fluorosilicate glass (SiOF) with 7% F (modelled as Si36F8O68), reaction Si-O + H2O → Si-OH + H-O of one molecule with one Si-O bond, at one 1.62 Å bond picked for a low transition state, with the attacked Si bonded to 1 F and 3 O, and the leaving O to 2 Si at an angle of 135° to the bond, at the transition state by r²SCAN+rVV10 (remark: the glass is a bond-switching model) => Bader charge of the attacked Si 3.27 e, Bader charge of the leaving O -1.55 e, Bader charge of the molecule's O -1.44 e, Bader charge of the transferred H 0.67 e
amorphous InGaZnO4 cooled from the melt at 270 K/ps, O atom (bonded to 2 In and 1 Zn at 1.93 to 2.05 Å), undefected host, quenched structure no. 8 by r²SCAN with semicore states (remark: such values missed their lab check; a learned potential made the glass) => quadrupole coupling C_Q of ¹⁷O 4.33 MHz
bare Co(0001), ordered monolayer of the alcohol C4H10O (R-OH → RO* + ½ H2, R = butyl) by rev-vdW-DF2 (remark: this kind of calculation missed its lab check) => packing density with the lowest energy per molecule (out of 3.81, 4.76 and 5.44) 3.81 molecules/nm²
bare TiSi2 (001) substrate (C54 phase), C atom (bonded to 2 H and 2 C) of intact adsorbed EtCOOH, areal coverage of 0.64 per square nanometer by r²SCAN+rVV10 (remark: the thin slab distorts; the surface is metastable, as it has a lower form; a bond of the surface opens) => shortest bond length C-H 1.09 Å, longest bond length C-H 1.10 Å, bond length C-C 1.52 Å, height above the adsorbate-free surface's top heavy atom 3.1 Å
interstitial Bi atom in amorphous hydrogenated silicon carbonitride, a-SiCN:H, containing 39 at.% H, in charge state +2, E_F = (E_VBM + E_CBM)/2, averaged over the most favourable site per cell by r²SCAN+rVV10 on r²SCAN geometries (remark: not checked against measurements; the glass is a bond-switching model; the glass settled further in some cells) => solution energy (against bulk Bi) 4.27 eV, solution energy (against a free Bi atom) 1.72 eV
ZrO2:Al (Pca2₁, Al on 6.25% of cation sites, 1.56% of O sites vacant for charge balance), dopants filling adjacent (010) cation planes in turn, Zr30Al2O63 periodic cell, no epitaxial constraint, relaxed lattice by LDA => mean static permittivity (at fixed strain) 26.6, static permittivity along the long axis a (at fixed strain) 20.3, static permittivity along b (at fixed strain) 27.5, static permittivity along the polar axis c (at fixed strain) 32.1
surface decomposition of PF3* to PF2* + F* on the Si termination of CoSi2(111) by harmonic transition-state theory on r²SCAN+rVV10//rev-vdW-DF2 (remark: the same calculation in rev-vdW-DF2 missed its lab check on barriers) => log10 of the forward rate constant in s⁻¹ (200 °C) 1.4, log10 of the forward rate constant in s⁻¹ (300 °C) 3.4, log10 of the forward rate constant in s⁻¹ (400 °C) 4.8, log10 of the backward rate constant in s⁻¹ (300 °C, per site at unit coverages) 3.7, log10 of the reaction probability per collision from the gas (300 °C) -0.1
gaseous SnHCl2, name: dichlorohydridotin by binary-encounter-Bethe (BEB) theory on Hartree-Fock orbitals with an ωB97M-V threshold (remark: not checked against measurements) => electron-impact ionization rate coefficient (Maxwellian electrons, kT = 2 eV) 2.6e-16 m³/s, electron-impact ionization rate coefficient (Maxwellian electrons, kT = 3 eV) 2.2e-15 m³/s, electron-impact ionization rate coefficient (Maxwellian electrons, kT = 5 eV) 1.5e-14 m³/s, electron-impact ionization rate coefficient (Maxwellian electrons, kT = 10 eV) 7.8e-14 m³/s
H_O in a-InZnO (In:Zn = 5:1), mean over 6 sites with 3 In around the site, Fermi level at the conduction band minimum, against ½O2 and ½H2 by HSE06 (remark: a learned potential made the glass; not checked against measurements) => formation energy (charge +1) 2.45 eV
VSi2 (P6222, no. 180), single Si self-diffusion hop by the vacancy mechanism, jump vector (0.33, 0.16, 0.33) in fractional coordinates, jump length 2.47 Å by PBEsol + a wind-force scattering model (remark: the same calculation in r2SCAN missed its lab check; its sign is often wrong in transition metals) => electron-wind coefficient K, the wind's effective charge times the resistivity (negative if pushed along the electron flow) (current along the jump) -41 μΩ cm
polar orthorhombic (Pca21) Hf0.5Zr0.5O2 with Y on 6.25% of the cation sites and compensating vacancies on 1.56% of the O sites, (001) film at -3% biaxial strain, one quasi-random Hf15Zr15Y2O63 cell, uniform polarization reversal through the tetragonal structure by PBEsol (remark: not checked against measurements) => switching barrier 43.2 meV per formula unit, energy of the reversed state relative to the start, with the dopants left in place 18.1 meV per formula unit, spontaneous polarization (half the charge switched along c) 57.2 μC/cm²
reaction Mo(acac)3(g) + 9/4 Zn(C2H5)2(g) → Mo(s) + 9/4 Zn(g) + 9/4 CHCCCH(g) + 9/2 C2H4(g) + 6 CO(g) + 21/2 H2(g), acac: acetylacetonate by r²SCAN+rVV10//rev-vdW-DF2 (remark: this method missed its lab check, putting depositions too far uphill) => electronic reaction energy 29.22 eV, reaction free energy with each gas at 1 bar (200 °C) 11.43 eV, reaction free energy with each gas at 1 bar (300 °C) 8.35 eV, reaction free energy with each gas at 1 bar (400 °C) 5.25 eV
amorphous phase of In-Ga-Zn-O with 5:1:6 cation stoichiometry, O atom (neighbours Ga at 1.84 Å (which has 3 O), Zn at 2.07 Å (5 O), In at 2.21 Å (5 O), In at 2.56 Å (5 O); 2.49 Å from the defect) at an O vacancy holding one H (charge 0; as H on metal; the missing O was bonded to 3 In and 1 Ga; nearest metals In at 2.2 Å, Ga at 2.5 Å, In at 2.7 Å, In at 2.9 Å and Zn at 3.4 Å) by HSE06 on r²SCAN geometries (remark: a learned potential made the glass; it may ionize in a larger cell; this form is never the stable one in HSE06) => net s spin on the atom (in its PAW sphere) 0.005 electrons, net p spin on the atom (in its PAW sphere) 0.054 electrons
AlAs (F-43m), interstitial He at the antiphase boundary on (110), after sliding sideways from the ideal structure, charge 0 by r2SCAN (remark: not checked against measurements) => segregation energy (on the lowest site in the fault, negative if bound) -0.030 eV
amorphous TiO2 with 4.1 OH per nm², reaction OH* + EtOH → OEt* + H2O (EtOH = ethanol), 1.46 nm² cell, gas at 10 Pa by transition-state theory on ωB97M-V//r²SCAN+rVV10 (remark: r2SCAN+rVV10 missed its lab check on sticking probabilities; a lower path may exist; one patch of a glass that a learned potential made; the saddle may be that of another motion) => Arrhenius activation energy of the reaction from the adsorbed state (250 °C) 0.72 eV, log10 of the rate constant of the reaction from the adsorbed state in s⁻¹ (250 °C) 7.1, log10 of the reverse rate constant in s⁻¹ (250 °C) 12.6, log10 of the reaction probability per collision (250 °C) -2.6
gas-phase dissociative ionization e⁻ + SnMe(NMe2)2 → Sn(NMe2)2⁺ + CH3 + 2 e⁻ by ωB97M-V//ωB97X-D3(BJ) (remark: not checked against measurements) => thermochemical threshold energy at 0 K 8.07 eV